According to LDA, delafossite silver indium oxide has a calculated HOMO-LUMO gap of 0.164 eV.

According to PBE, the (11-20) surface of CdZnSe2 (R3m) (8.4 Å film) has a surface energy of 0.24 J/m2.